Computed values

| Compound | Symmetry | Functional | Result |
|---|---|---|---|
| MnRb$_{3}$Cl$_{5}$ | I4/mcm | HSE06 | largest unsigned sphere-projected magnetic moment among manganese sites 4.31 μB |
| NiCu$_{2}$Se$_{2}$ | Ibam | HSE06 | largest unsigned sphere-projected magnetic moment among nickel sites 0.89 μB |
| LuNa$_{2}$F$_{6}$ | P1 | HSE06 | largest unsigned sphere-projected magnetic moment among fluorine sites 0.51 μB |
| FeMnCaF$_{6}$ | P4$_{2}$nm | HSE06 | largest unsigned sphere-projected magnetic moment among manganese sites 4.26 μB; largest unsigned sphere-projected magnetic moment among iron sites 3.48 μB |